First-principles data

Compound  Symmetry  Method  Remark  Magnetization M [μB per atom]
ScHf4Ti4N11  C2/m  r2SCAN  -  0.00
HgNbS2  P63/mmc  r2SCAN+rVV10  -  0.00
orthorhombic NaSr₄SnSe₃S  Pmmn  r2SCAN  -  0.00
TiMn2Co4Sb3  I-4m2  r2SCAN  the magnetic order is undecided  0.91